DFT results

Task: estimate the r²SCAN result for BeBC₃N₃ (space group R3m).
Answer: mass per unit volume 1.16 g/cm^3, ΔE vs. competing phases 577 meV per atom and atomization energy per atom 5.97 eV atom⁻¹

Task: estimate the r2SCAN with independent particles and r2SCAN's gap result for Na₂NiSe₂ (sodium nickel selenide) (space group Cmc2₁) (gap: own, wavelength: 589, thickness: 500).
Answer: independent-particle electronic dielectric constant 7.96

Q: What does PBEsol with the coupling to phonons give for YbCuSb₂ (ytterbium copper antimonide) (space group P4/nmm)?
A: The Sommerfeld coefficient is 6.92 mJ/(mol K²).

Q: What does r²SCAN give for ZnAl (space group P4/mmm)?
A: The V/N is 15.3 Å³/atom.

Task: estimate the r2SCAN, of the electrons alone, at long wavelengths result for CuBC₄N₄ (copper(I) tetracyanoborate) (space group P-43m).
Answer: n 1.766 and birefringence magnitude 0.000

Q: What does PBEsol with the coupling to phonons give for HfTiGaC (hafnium titanium gallium carbide) (space group P-3m1)?
A: The Sommerfeld coefficient is 3.52 mJ/(mol K²).

Q: What does r²SCAN give for Cs₂TiF₆ (cesium hexafluorotitanate(IV)) (space group P-3m1)?
A: The E_f is -3.55 eV atom⁻¹.

Q: What does HSE give for ZnSiSbAs (space group Cc)?
A: The calculated energy gap is 1.46 eV.

Task: estimate the PBEsol, for one domain at 0 K result for LuBiMoO₆ (lutetium bismuth molybdenum oxide) (space group Pca2₁).
Answer: absolute value of the piezoelectric charge constant d_33 along the c axis 9.1 pC/N

Task: estimate the HSE result for KMoAsO6 (space group P312).
Answer: calculated min. direct gap 2.92 eV

Task: estimate the r²SCAN result for the Mg-Zr compound MgZr (space group Pm-3m).
Answer: V/N 21.8 Å³/atom

Task: estimate the GGA-PBEsol result for Nb₂GaSb₃ (niobium gallium antimonide) (space group P-4m2).
Answer: electrical resistivity due to phonon scattering at room temperature along the least resistive direction 43.07 uOhm cm, electrical resistivity anisotropy ratio (max/min) 1.50, ρ_ph(77 K) from Ziman's resistivity formula 7.07 uOhm cm, relative temperature coefficient of the electron-phonon resistivity, d(ln ρ)/dT, at room temperature 0.366 % per K, electron momentum relaxation time at room temperature (Drude model) 28.2 fs and unscreened plasma energy ħω_p calculated with the PBEsol functional 1.89 eV

Task: estimate the HSE result for elpasolite InKRb₂F₆.
Answer: calculated energy gap 7.45 eV

Q: What does r2SCAN+rVV10 give for CsPa₂S₆ (cesium protactinium sulfide) (space group Immm)?
A: The E_f is -1.62 eV atom⁻¹.

Task: estimate the Boltzmann equation in PET-MAD, on a structure that the potential relaxed and DFT didn't result for K₂Cu₂TiTe₄ (potassium copper titanium telluride) (space group C222) (temperature: 300).
Answer: coherence fraction κ_C/κ_L at room temperature (MLIP, BTE) 8 %, proportion of heat-carrying phonon scattering due to 4-phonon interactions at room temperature (Peierls-Boltzmann equation, machine-learning force field) 14 % and Λ at κ_cum/κ_L = 0.5 (MLP-based phonon BTE, 300 K) 17.2 nm

Task: estimate the HSE result for RbCl2F (space group P4/mmm).
Answer: calculated energy gap 3.91 eV

Q: What does r2SCAN, from the optical spectrum give for Li₂SnSb (lithium tin antimonide) (space group Fm-3m)?
A: The plasma frequency ω_p of the free electrons is 9.15 eV.

Q: What does r²SCAN give for NaBaCoH6 (space group F-43m) (remark: without LO-TO splitting)?
A: The ω_max(Γ) is 1799 cm^-1.

Q: What does r²SCAN give for KMg2Zn2As3 (space group R-3m)?
A: The V/N is 23.4 Å³/atom.

Q: What does Boltzmann equation in PET-MAD (on a structure that the potential relaxed and DFT didn't) give for NaCo₂AuO₄ (sodium cobalt gold oxide) (space group P-6m2) (temperature: 300)?
A: The Λ at κ_cum/κ_L = 0.5 (MLP-based phonon BTE, 300 K) is 32.9 nm.

Q: What does a learned potential, at 300 K with vibrations, on a structure that the potential relaxed and DFT didn't give for CoCuDySmO₆ (space group R3)?
A: The volume at room temperature from a machine-learned potential including vibrational effects is 10.75 Å³/atom.

Task: estimate the GGA-PBEsol result for the Lu-Pt-Au compound LuPt₂Au (space group P4/mmm).
Answer: resistivity ρ at 300 K 13.8 uOhm cm

Q: What does r2SCAN+rVV10 give for CaTe₃ (calcium telluride) (space group P2) (non-spin-polarized)?
A: The E_f is -0.91 eV atom⁻¹.

Task: estimate the r2SCAN+rVV10 result for CaGeN (space group P4/nmm).
Answer: photon-energy span of the optically clear window above the lowest-lying plasmon mode 0.00 eV, bandwidth of hyperbolic dispersion 2.04 eV, chroma C* 20, L* colour parameter 81, a* (CIE 1976 L*a*b*) -3 and b* component in CIE L*a*b* color space 20

Task: estimate the r2SCAN+rVV10 result for Li2BaZnAs2 (space group P21/c).
Answer: E_f -0.96 eV atom⁻¹

Q: What does a learned potential, which relaxed it where DFT didn't give for Ca₃Lu₅As₄ (calcium lutetium arsenide) (space group R-3m)?
A: The relaxed volume (MLIP only) is 28.85 Å³/atom, the E_form (relaxed and evaluated with an ML potential) is -1.056 eV atom⁻¹ and the E_hull (ML potential only, no DFT relaxation) is 68 meV per atom.

Q: What does HSE give for LiHgBF₆ (space group P1)?
A: The calculated energy gap is 5.92 eV.

Task: estimate the r2SCAN+rVV10 result for ZnV₂O₆ (zinc metavanadate) (space group C2).
Answer: mass per unit volume 3.21 g/cm^3 and atomization energy per atom 5.50 eV atom⁻¹

Q: What does r²SCAN give for CaGeS₂ (space group P2₁/m)?
A: The CBM effective mass is 0.29 m0.

Task: estimate the r2SCAN, of the electrons alone, at long wavelengths result for half-Heusler IrHfSb.
Answer: n 3.764 and birefringence magnitude 0.000

Task: estimate the HSE result for RbIn(SeO3)2 (space group P-3m1).
Answer: calculated energy gap 4.80 eV

Task: estimate the HSE result for LaAcAl₂O₆ (lanthanum actinium aluminum oxide) (space group P4/mmm).
Answer: calculated min. direct gap 5.24 eV and calculated fundamental gap including spin–orbit effects 5.10 eV